[HSE06] Sc₂RuZn₂ [I4/mmm], indium dopant on a zinc site (InZn), 1 of 10 replaced: substitution energy E_sub = 0.2 eV
[HSE06] Ga₃Al₃P₄As₂ [P-4m2], indium dopant on a gallium site (InGa) (next to 4 As), 1 of 12 replaced (remark: doubtful: it includes the strain energy of another functional's geometry): substitution energy E_sub = 0.5 eV
[r²SCAN] K₂BaSnI₆ [R3], calcium dopant on a potassium site (CaK) (site 1 of 2), 1 of 6 replaced: substitution energy E_sub = 0.2 eV
[HSE06] ZrTi3V8 [P3m1], Cr substituting for V (site 1 of 4), 1 in 24 (remark: doubtful: it relaxed to a cell whose proportions differ from the given one's by over 8%): substitution energy E_sub = 0.5 eV